Computed values

Sb3SeS3 [P-1, triclinic]; r2SCAN+rVV10; mass density: 4.64 g cm⁻³; energy relative to competing phases: 97 meV/atom; cohesive energy: 3.10 eV atom⁻¹; DOS at the Fermi level: 0.16 per eV per atom
Y3Cu2 [P4/mbm], spin-orbit: if heavy; anisotropic Eliashberg theory in r2SCAN; anisotropic Migdal–Eliashberg critical temperature T_c (r²SCAN, SOC-corrected where applicable): 1.1 K